formula; space group; system; functional; remark; result
hexagonal Ta2VN3; P-6; -; PBE; doubtful; density of states within about 0.4 eV of the Fermi level 0.205 states/eV per atom
orthorhombic FePt2Ni; Pmmm; -; LDA; -; "density of states within about 0.4 eV of the Fermi level 1.210 states/eV per atom; spin polarisation near the Fermi level -8.60 %; largest spin moment on one atom 2.781 μB"
antiperovskite Cu3PdN; -; -; LDA; -; density of states within about 0.4 eV of the Fermi level 0.142 states/eV per atom
orthorhombic SbNbCS; Imm2; -; PBEsol; -; "density 6.459 g/cm³; mean distance to the nearest neighbour 2.346 Å; lattice constant a 3.070 Å; lattice constant b 3.089 Å; lattice constant c 14.03 Å; mean distance from Sb to its 6 nearest neighbours 2.811 Å"
CdBr2; -; atomically thin sheet, two layers, parallel, Br over a deeper Br; PBE+D3(BJ); -; computed band gap 3.06 eV
Hf2Zr2CN3; C2/m; 2 + 2 superlattice; r2SCAN; -; density of states within about 0.4 eV of the Fermi level 0.268 states/eV per atom
monoclinic ordered Sn0.25Ge0.75S0.5Te0.25Se0.25; Pm; 1 + 1 superlattice; LDA; -; hole mass (harmonic mean over directions) 0.589 m_e
BaSrCuO2Br; R-3m; 2 + 2 superlattice; MACE-MPA-0+D3(BJ) (machine-learned potential); -; formation energy -2.22 eV per atom
trigonal CoPdNi; P3m1; -; WC; -; "density of states within about 0.4 eV of the Fermi level 1.190 states/eV per atom; spin polarisation near the Fermi level -64.65 %; largest spin moment on one atom 1.841 μB"
trigonal ordered PdNiSe0.5S0.5Te; P3m1; 1 + 1 superlattice; rSCAN; -; density of states within about 0.4 eV of the Fermi level 0.573 states/eV per atom
hexagonal AgAuYTlO4; P-6m2; 2 + 2 superlattice; HSE03; -; computed band gap 0.00 eV
trigonal ordered Cd0.5Zn0.5S0.5Se0.5; P3m1; -; Stillinger-Weber (force field); -; volume 23.8 Å³ per atom
AlGaPAs; R3m; -; PBE; -; "lattice constant a 3.975 Å; lattice constant c 19.47 Å; density 3.788 g/cm³; mean distance to the nearest neighbour 2.409 Å; mean distance from Ga to its 4 nearest neighbours 2.436 Å"
tetragonal CrFe; P4/mmm; 3 + 3 superlattice; SevenNet-0 (machine-learned potential); -; formation energy -0.01 eV per atom
hexagonal WSiC2; P63mc; -; PBE; -; density of states within about 0.4 eV of the Fermi level 0.452 states/eV per atom
Cd4TeSSe2; P3m1; 1 + 1 superlattice; MACE-MPA-0 (machine-learned potential); -; formation energy -0.58 eV per atom